DFT results

SiH2Cl2 adsorbed on bare cubic TaN(100), distorted (coverage 0.65 per nm², intact) was studied in r²SCAN+rVV10 (remark: the thin slab distorts; the surface is metastable, as it has a lower form; at best metastable, as a reacted form is lower in r2SCAN+rVV10), where its distortion energy of the surface on adsorption equals 0.47 eV, its adsorbate preparation energy equals 2.82 eV, its interaction energy between the deformed adsorbate and the deformed surface equals -5.86 eV, its Ec^nl contribution to E_ads equals -0.44 eV, its change in zero-point energy upon adsorption equals 0.02 eV and its ω_max of the adsorbate (harmonic) equals 2255 cm⁻¹. MoCl5 on β-Si3N4(0001) (6.0 F/nm², 6.0 NH/nm²) (adsorbed without dissociation, 0.67/nm²) was studied in r²SCAN+rVV10, where its distortion energy of the surface on adsorption equals 0.03 eV, its adsorbate preparation energy equals 0.14 eV, its interaction energy between the deformed adsorbate and the deformed surface equals -0.82 eV, its Ec^nl contribution to E_ads equals -0.45 eV, its change in zero-point energy upon adsorption equals 0.02 eV and its ω_max of the adsorbate (harmonic) equals 457 cm⁻¹.